Calculations on cubic rocksalt (B1) GaN with lithium and zirconium substituting 4.17% and 8.33% of the cations, respectively (stress-free, Ga42Zr4Li2N48 SQS supercell, one configuration) with DFT (r2SCAN) (remark: the same calculation in r2SCAN+rVV10 missed its lab check) yield an energy relative to the wurtzite phase of 722.9 meV per formula unit. Calculations on cubic rocksalt (B1) Al0.75Sc0.25N with calcium and zirconium substituting 4.17% and 4.17% of the cations, respectively (stress-free, Al32Sc12Zr2Ca2N48 SQS supercell, one configuration) with r2SCAN+rVV10 (remark: this method missed its lab check) yield an energy relative to the wurtzite phase of 147.1 meV per formula unit. Calculations on magnesium and titanium co-doped zinc blende AlN, 4.17 at.% Mg and 4.17 at.% Ti on the cation sublattice (stress-free, Al44Mg2Ti2N48 SQS supercell, one configuration) with HSE06 on r2SCAN+rVV10 geometries (remark: not checked against measurements) yield an energy relative to the wurtzite phase of 66.2 meV per formula unit. Calculations on zinc-substituted bulk AlN in the graphite-like hexagonal phase (sheets held planar, 18.8% of cations substituted, compensated by removing 6.25% of the nitrogen) (stress-free, Al39Zn9N45 SQS supercell, one configuration) with HSE06 on r2SCAN+rVV10 geometries (remark: not checked against measurements) yield an energy relative to the wurtzite phase of 174.8 meV per formula unit. With r2SCAN+rVV10, we obtain for Y-substituted GaN in the layered hexagonal phase, kept flat, with Y at 33.3% cation-site occupancy (stress-free, Ga32Y16N48 SQS supercell, one configuration) (remark: not checked against measurements) an energy relative to the wurtzite phase of 250.6 meV per formula unit. With r2SCAN+rVV10, we obtain for cation-deficient rocksalt Al0.75Sc0.25N with 12.5% Hf and 4.17% compensating vacancies on the cation sublattice (stress-free, Al28Sc12Hf6N48 SQS supercell, one configuration) (remark: this method missed its lab check) an energy relative to the wurtzite phase of 52.6 meV per formula unit. With HSE06 on r2SCAN+rVV10 geometries, we obtain for GaN in the flat-layer P6_3/mmc-type hexagonal structure (planarity imposed), cation sites 12.5% occupied by Ti and 4.17% vacant for charge neutrality (stress-free, Ga40Ti6N48 SQS supercell, one configuration) (remark: not checked against measurements) an energy relative to the wurtzite phase of 342.7 meV per formula unit. Calculations on GaN in the flat-layer P6_3/mmc-type hexagonal structure (planarity imposed), cation sites 18.8% occupied by Ti and 6.25% vacant for charge neutrality (stress-free, Ga36Ti9N48 SQS supercell, one configuration) with DFT (PBEsol) (remark: not checked against measurements) yield an energy relative to the wurtzite phase of 257.1 meV per formula unit. Calculations on zinc and tantalum co-doped zinc blende AlN, 8.33 at.% Zn and 4.17 at.% Ta on the cation sublattice (stress-free, Al42Zn4Ta2N48 SQS supercell, one configuration) with DFT (LDA) (remark: not checked against measurements) yield an energy relative to the wurtzite phase of 77.1 meV per formula unit. Calculations on a zb-GaN supercell with Zn substituted at 6.25% of the cation positions and 2.08% of the N positions emptied to compensate (stress-free, Ga45Zn3N47 SQS supercell, one configuration) with DFT (PBEsol) (remark: not checked against measurements) yield an energy relative to the wurtzite phase of -0.3 meV per formula unit. Calculations on magnesium-substituted bulk GaN in the graphite-like hexagonal phase (sheets held planar, 12.5% of cations substituted, compensated by removing 4.17% of the nitrogen) (stress-free, Ga42Mg6N46 SQS supercell, one configuration) with r2SCAN+rVV10 (remark: not checked against measurements) yield an energy relative to the wurtzite phase of 355.1 meV per formula unit. Calculations on calcium and germanium co-doped zinc blende GaN, 8.33 at.% Ca and 8.33 at.% Ge on the cation sublattice (stress-free, Ga40Ca4Ge4N48 SQS supercell, one configuration) with r2SCAN+rVV10 (remark: not checked against measurements) yield an energy relative to the wurtzite phase of 4.2 meV per formula unit. With DFT (PBEsol), we obtain for zincblende Al0.67Sc0.33N with 16.7% Y cation substitution (stress-free, Al24Sc16Y8N48 SQS supercell, one configuration) (remark: not checked against measurements) an energy relative to the wurtzite phase of 149.8 meV per formula unit. With DFT (PBEsol), we obtain for zincblende Al0.83Sc0.17N with 16.7% Ga cation substitution (stress-free, Al32Sc8Ga8N48 SQS supercell, one configuration) (remark: not checked against measurements) an energy relative to the wurtzite phase of 60.9 meV per formula unit. With r2SCAN+rVV10, we obtain for Sc-substituted AlN in the layered hexagonal phase, kept flat, with Sc at 27.1% cation-site occupancy (stress-free, Al35Sc13N48 SQS supercell, one configuration) (remark: not checked against measurements) an energy relative to the wurtzite phase of 100.6 meV per formula unit. With r2SCAN+rVV10, we obtain for zinc-blende Al0.67Sc0.33N co-doped with 2.08% Mg on the cation sublattice and 2.08% O on the anion sublattice (stress-free, Al31Sc16MgN47O SQS supercell, one configuration) (remark: not checked against measurements) an energy relative to the wurtzite phase of 108.0 meV per formula unit.